{"formula": "bare NiAl(110)", "case": "surface Al atom (bonded to 6 Ni and 3 Al, and to O of the adsorbate; 0.2 Å above the adsorbate-free surface's top heavy atom) beside intact adsorbed MoOCl4, coverage 1.08 per nm²", "xc": "r2SCAN+rVV10", "remark": "may be in another magnetic state; at best metastable, as a reacted form is lower", "smallest bonded Al–Ni distance [Å]": 2.48, "longest Al–Ni bond length [Å]": 2.64, "smallest bond length d(Al–Al) [Å]": 2.88, "maximum Al–Al bond length [Å]": 3.02, "surface–adsorbate Al–O bond length [Å]": 1.82}